Formula  Space group  Theory  Cell volume per atom [Å3/atom]
tetragonal Ta4FeCo  I422  EAM (force field)  16
monoclinic RuAg2SOF4  Cm  rev-vdW-DF2  15
monoclinic CuAg3Cd2Ge2Te8  C2  PET-MAD-S 1.6+D3(BJ) (machine-learned potential)  31
monoclinic WMoSTe3  Pm  r²SCAN+D3(BJ)  24